DFT results

r2SCAN meta-GGA predicts that Hf2NiRuSb2 [I-42d] has a principal EFG component Vzz at the Hf site of 9.15 ×10²¹ V/m², a ηQ(Hf) of 0.85, an unsigned quadrupole coupling constant (QCC) of Hf of 745 MHz, a highest zero-field quadrupole resonance frequency of the Hf nuclei of 147 MHz, a principal EFG component Vzz at the Ni site of -0.167 ×10²¹ V/m² and a ηQ(Ni) of 0.00. r2SCAN meta-GGA gives Mg2CuAg [P4/mmm] a principal EFG component Vzz at the Mg site of -0.04 ×10²¹ V/m², a principal EFG component Vzz at the Cu site of -0.07 ×10²¹ V/m², a ηQ(Cu) of 0.00, an unsigned quadrupole coupling constant (QCC) of Cu of 0.381 MHz, a highest zero-field quadrupole resonance frequency of the Cu nuclei of 0.190 MHz and a principal EFG component Vzz at the Ag site of 0.42 ×10²¹ V/m². r2SCAN meta-GGA gives Sr2NiP2 [C2/m] a principal EFG component Vzz at the Ni site of -3.98 ×10²¹ V/m², a ηQ(Ni) of 0.08, an unsigned quadrupole coupling constant (QCC) of Ni of 15.6 MHz and a highest zero-field quadrupole resonance frequency of the Ni nuclei of 7.79 MHz. r2SCAN meta-GGA predicts that calcium magnesium oxide (CaMgO2) [Pnma] has a principal EFG component Vzz at the Ca site of 1.62 ×10²¹ V/m², a ηQ(Ca) of 0.45, an unsigned quadrupole coupling constant (QCC) of Ca of 1.60 MHz, a highest zero-field quadrupole resonance frequency of the Ca nuclei of 0.335 MHz, a principal EFG component Vzz at the Mg site of -1.02 ×10²¹ V/m² and a ηQ(Mg) of 0.74.